{"formula": "α-Al₂O₃", "case": "Y_Al–V_Al, charge 0, spin 1/2, about C1 symmetry, nucleus: O with 4 Al at 1.84 to 2.01 Å, 2.51 Å from the atom with the most spin", "xc": "HSE", "remark": "a lower, rearranged state exists", "l = 1 component of the spin population in the atom's PAW sphere [electrons]": 0.079}
{"formula": "monoclinic HfO2", "sg": "P21/c", "case": "Pd on Hf's site, charge +2, spin 1, about C1 symmetry, nucleus: O with 3 Hf at 2.03 to 2.19 Å, 2.7 Å from the atom with the most spin", "xc": "HSE", "l = 1 component of the spin population in the atom's PAW sphere [electrons]": 0.061}
{"formula": "diamond (C)", "case": "As_C–Be_C, charge 0, spin 1/2, about C3v symmetry, nucleus: Be with 3 C at 1.62 Å and 1 As at 1.89 Å, part of the defect, 1.89 Å from the atom with the most spin", "xc": "HSE", "l = 1 component of the spin population in the atom's PAW sphere [electrons]": 0.058}
{"formula": "wurtzite AlN", "sg": "P63mc", "case": "Zr on Al's site next to Zr on Al's site, charge +1, spin 1/2, about Cs symmetry, nucleus: N with 3 Al at 1.87 to 1.89 Å and 1 Zr at 2.09 Å, 2.09 Å from the atom with the most spin, mean of 2 alike", "xc": "HSE", "l = 1 component of the spin population in the atom's PAW sphere [electrons]": 0.018}
{"formula": "HfZrO₄", "sg": "Pc", "case": "S_O center, polar orthorhombic phase, Hf and Zr in alternate (001) planes, charge +3, spin 1/2, on the O site with 2 Hf and 1 Zr at a mean 2.11 Å, about C1 symmetry, nucleus: O with 1 S at 2.06 Å, 2 Hf at 2.21 to 2.35 Å and 2 Zr at 2.30 to 2.37 Å, 2.06 Å from the atom with the most spin", "xc": "HSE", "remark": "this charge is never the stable one", "l = 1 component of the spin population in the atom's PAW sphere [electrons]": 0.257}
{"formula": "cubic Y₂O₃", "sg": "Ia3̄", "case": "Si_Y–Zr_Y, charge +1, spin 1/2, on the Y site with 6 O at a mean 2.28 Å and the Y site with 6 O at a mean 2.28 Å, about C1 symmetry, nucleus: O with 3 Y at 2.25 to 2.28 Å and 1 Zr at 2.27 Å, 2.27 Å from the atom with the most spin", "xc": "HSE", "remark": "this charge is never the stable one", "l = 1 component of the spin population in the atom's PAW sphere [electrons]": 0.016}
{"formula": "monoclinic ZrO₂", "case": "Ga_Zr–Ta_Zr, charge +1, spin 1/2, about C1 symmetry, nucleus: O with 1 Ga at 2.15 Å and 2 Zr at 2.27 to 2.30 Å, with the most spin", "xc": "HSE", "remark": "a lower, rearranged state exists", "l = 1 component of the spin population in the atom's PAW sphere [electrons]": 0.703}
{"formula": "alpha-quartz SiO2", "sg": "P3221", "case": "Hf on Si's site next to P on Si's site, charge 0, spin 1/2, about C1 symmetry, nucleus: O with 1 P at 1.60 Å and 1 Si at 1.64 Å, 1.6 Å from the atom with the most spin", "xc": "HSE", "remark": "this charge is never the stable one", "l = 1 component of the spin population in the atom's PAW sphere [electrons]": 0.023}
{"formula": "GaN", "case": "Sc_Ga–Nᵢ, charge 0, spin 1/2, about C1 symmetry, nucleus: N with 1 N at 1.34 Å, 1 Ga at 1.84 Å and 1 Sc at 2.01 Å, part of the defect and with the most spin", "xc": "HSE", "l = 1 component of the spin population in the atom's PAW sphere [electrons]": 0.405}
{"formula": "cubic BN", "sg": "F4̄3m", "case": "O_N–S_N, charge +1, spin 1/2, about Cs symmetry, nucleus: N with 4 B at 1.55 to 1.57 Å, 3.68 Å from the atom with the most spin, mean of 2 alike", "xc": "HSE", "remark": "this charge is never the stable one", "l = 1 component of the spin population in the atom's PAW sphere [electrons]": 0.004}
{"formula": "beta-Si₃N₄", "case": "Hg_Si center, charge -3, spin 1/2, about Cs symmetry, nucleus: N with 3 Si at 1.72 to 1.77 Å, 3.09 Å from the atom with the most spin, mean of 2 alike", "xc": "HSE", "remark": "this charge is never the stable one", "l = 1 component of the spin population in the atom's PAW sphere [electrons]": 0.009}
{"formula": "zircon-type HfSiO₄", "case": "Al_Si–Al_Si, charge -1, spin 1/2, about Cs symmetry, nucleus: O with 1 Si at 1.63 Å and 2 Hf at 2.11 to 2.30 Å, 2.79 Å from the atom with the most spin, mean of 2 alike", "xc": "HSE", "remark": "this charge is never the stable one", "l = 1 component of the spin population in the atom's PAW sphere [electrons]": 0.025}
{"formula": "MgO", "case": "Ni_Mg center, charge -1, spin 1/2, about D2h symmetry, nucleus: O with 5 Mg at 2.05 to 2.09 Å and 1 Ni at 2.15 Å, 2.15 Å from the atom with the most spin, mean of 2 alike", "xc": "HSE", "l = 1 component of the spin population in the atom's PAW sphere [electrons]": 0.014}
{"formula": "bixbyite In₂O₃", "case": "Ga_In–Fᵢ, charge 0, spin 1/2, on the In site with 6 O at a mean 2.18 Å, about C1 symmetry, nucleus: O with 1 Ga at 1.95 Å and 2 In at 2.24 to 2.32 Å, with the most spin", "xc": "HSE", "l = 1 component of the spin population in the atom's PAW sphere [electrons]": 0.692}
{"formula": "monoclinic Ga₂O₃", "case": "Fe_Ga–In_Ga, charge +1, spin 2, on the Ga site with 6 O at a mean 2.00 Å and the Ga site with 6 O at a mean 2.00 Å, about C1 symmetry, nucleus: O with 3 Ga at 1.86 to 2.07 Å and 1 Fe at 2.10 Å, 2.1 Å from the atom with the most spin", "xc": "HSE", "remark": "the ground state is unsure", "l = 1 component of the spin population in the atom's PAW sphere [electrons]": 0.082}
{"formula": "α-quartz GeO₂", "case": "Al_Ge center, charge 0, spin 1/2, about C1 symmetry, nucleus: O with 1 Ge at 1.82 Å and 1 Al at 1.87 Å, with the most spin", "xc": "HSE", "remark": "HSE06, which gave the structure, may spread the hole too far", "l = 1 component of the spin population in the atom's PAW sphere [electrons]": 0.648}
{"formula": "zircon-type ZrSiO₄", "case": "V_O–V_Si, charge -3, spin 1/2, about Cs symmetry, nucleus: O with 1 Si at 1.60 Å and 2 Zr at 2.12 to 2.26 Å, 5.82 Å from the atom with the most spin", "xc": "HSE", "l = 1 component of the spin population in the atom's PAW sphere [electrons]": 0.003}